Nb(110) with 4.9 Cl per nm² on its terrace, etch step *NbCl3 + *Cl → NbCl4(g) (the Nb is an adatom, and takes Cl from the terrace), 1.23 nm² cell
functional: transition-state theory on RPBE//r2SCAN+rVV10
remark: not checked against measurements; the products lie above the transition state
log10 of the rate constant for crossing the barrier (in s⁻¹) at 25 °C: -0.1
log10 of the rate constant for crossing the barrier (in s⁻¹) at 250 °C: 5.6
log10 of the rate constant for crossing the barrier (in s⁻¹) at 600 °C: 8.6

β-Si3N4(0001) slab covered with 6.0 F/nm² and 6.0 NH/nm², etch step (*N)2(*NH)SiF + HF(g) + HF(g) → (*N)2SiF2···*NH2 + HF(g) (HF adding across the Si-N back bond (to *NH), with a second HF as the proton's relay), supercell cross-section 1.50 nm²
functional: transition-state theory on rev-vdW-DF2//r2SCAN+rVV10
remark: r2SCAN+rVV10 missed its lab check on barriers; a lower path may exist
log base 10 of the per-second reaction rate constant of the adsorbed species at 25 °C: -4.8
log base 10 of the per-second reaction rate constant of the adsorbed species at 250 °C: 1.6
log base 10 of the per-second reaction rate constant of the adsorbed species at 600 °C: 4.8

bare InAs(110), reaction Al (adatom) + In (top layer) → Al (top layer) + In (adatom) (an adatom's exchange into the top layer), periodic surface cell, 1.57 nm²
functional: transition-state theory on r2SCAN+rVV10
remark: not checked against measurements; its electronic state is in doubt
log10 of the rate constant in s⁻¹ at 400 °C: 8.0
log10 of the rate constant in s⁻¹ at 550 °C: 8.9
log10 of the rate constant in s⁻¹ at 700 °C: 9.5

clean RuAl(110) surface, etch step CCl4(g) → CCl3 (on 1 Ru) + Cl (on 1 Ru), where the CCl3 is held only through its Cl, with no bond from its C to the surface (CCl4 breaking its C-Cl bond), 1.00 nm^2 surface supercell
functional: transition-state theory on r2SCAN+rVV10
remark: not checked against measurements; r2SCAN+rVV10's magnetism here may be an artefact
log10 of the kinetic constant in s⁻¹ for the adsorbed molecule passing over the barrier at 25 °C: 10.6
log10 of the kinetic constant in s⁻¹ for the adsorbed molecule passing over the barrier at 250 °C: 11.8

stepped Si(001)-(2×1) with rebonded SB steps, H-terminated except at the reaction site, reaction AsH2C(CH3)3(g) → AsHC(CH3)3* + H* (dissociative adsorption) at the two atoms of the upper terrace's last dimer (bare Si and bare Si), periodic surface cell, 4.73 nm²
functional: transition-state theory on rev-vdW-DF2//r2SCAN+rVV10
remark: r2SCAN+rVV10 missed its lab check on barriers
log10[k(400 °C)/s⁻¹], starting from the adsorbed state: 9.9
log10[k(600 °C)/s⁻¹], starting from the adsorbed state: 10.6
log10[k(800 °C)/s⁻¹], starting from the adsorbed state: 11.0
log10[k(1000 °C)/s⁻¹], starting from the adsorbed state: 11.3

Ge(100)-(2×1) with H-Ge-Ge-H surface dimers, reaction Ge-H* + InMe3 → Ge-InMe2* + CH4 (ligand exchange on a hydrogen-ended surface), periodic surface cell, 1.28 nm²
functional: transition-state theory on rev-vdW-DF2//r2SCAN+rVV10
remark: not checked against measurements
log10[k(300 °C)/s⁻¹], starting from the adsorbed state: 5.8
log10[k(400 °C)/s⁻¹], starting from the adsorbed state: 6.8

otherwise H-covered Si0.5Ge0.5(001)-2×1, strained to the lattice of Si (−2.0%), reaction Si2H6(g) → SiH3* + SiH3* (dissociative adsorption) at the two atoms of one dimer (bare Si and bare Si), 2.36 nm² cell
functional: transition-state theory on r2SCAN+rVV10
remark: this method missed its lab check on barriers; a lower path may exist; one random arrangement of the alloy
log10[k(800 °C)/s⁻¹], starting from the adsorbed state: 9.5
log10[k(1000 °C)/s⁻¹], starting from the adsorbed state: 9.9

amorphous InGaZnO4 with an areal OH density of 6.9 groups/nm², reaction O-GaMe2* + H2O → O-GaMe(OH)* + CH4 (co-reactant's ligand exchange; following O-H* + GaMe3 → O-GaMe2* + CH4; the grafted Ga is bonded to two O of the surface), periodic surface cell, 1.16 nm²
functional: transition-state theory on ωB97M-V//r2SCAN+rVV10
remark: r2SCAN+rVV10 missed its lab check on barriers; a lower path may exist; one patch of a glass that a learned potential made; other bonds change too; the barrier may be largely the molecule's release from another site
log10[k(400 °C)/s⁻¹], starting from the adsorbed state: 1.2

clean Si(001)-2x1, reaction AsH3(g) → AsH2* + H* (dissociative adsorption; AsH2 goes to the Si atom and H to the Sn atom) at the two atoms of one dimer (bare Si and bare Sn), periodic surface cell, 2.36 nm²
functional: transition-state theory on rev-vdW-DF2//r2SCAN+rVV10
remark: r2SCAN+rVV10 missed its lab check on barriers; a lower path may exist
log10[k(800 °C)/s⁻¹], starting from the adsorbed state: 8.7
log10[k(1000 °C)/s⁻¹], starting from the adsorbed state: 9.4

clean Si(001)-2×1, with its top layer of Sb, reaction Sn (adatom) + Sb (top layer) → Sn (top layer) + Sb (adatom) (an adatom's exchange into the top layer), 2.36 nm² cell
functional: transition-state theory on HSE06-D3(BJ)//r2SCAN+rVV10
remark: not checked against measurements; a spin crossing wasn't calculated; the path was followed in a higher electronic state
log10 of the rate constant in s⁻¹ at 400 °C: 3.5
log10 of the rate constant in s⁻¹ at 600 °C: 5.5
log10 of the rate constant in s⁻¹ at 800 °C: 6.8
log10 of the rate constant in s⁻¹ at 1000 °C: 7.7

α-cristobalite SiO2(101) surface with a single-silanol density of 4.9 nm⁻², reaction O-Hf(C5H5)(NMe2)2* → O-HfH(C5H5)(NMe2)* + MeN=CH2 (β-hydride elimination; following O-H* + HfCp(NMe2)3 → O-Hf(C5H5)(NMe2)2* + HNMe2; the grafted Hf is bonded to one O of the surface), periodic surface cell, 1.63 nm²
functional: transition-state theory on HSE06-D3(BJ)//r2SCAN+rVV10
remark: not checked against measurements; a lower path may exist; the products lie above the transition state
log10 of the rate constant in s⁻¹ at 100 °C: -14.9
log10 of the rate constant in s⁻¹ at 200 °C: -9.0
log10 of the rate constant in s⁻¹ at 300 °C: -5.2
log10 of the rate constant in s⁻¹ at 400 °C: -2.5

pristine AlN(10-10), etch step Br2(g) → Br (on 1 Al and 1 N) + Br (on 1 Al) (Br2 breaking its Br-Br bond), supercell cross-section 0.93 nm²
functional: transition-state theory on RPBE//r2SCAN+rVV10
remark: not checked against measurements; a lower path may exist
log base 10 of the per-second reaction rate constant of the adsorbed species at 25 °C: 9.1
log base 10 of the per-second reaction rate constant of the adsorbed species at 250 °C: 10.5
log base 10 of the per-second reaction rate constant of the adsorbed species at 600 °C: 11.2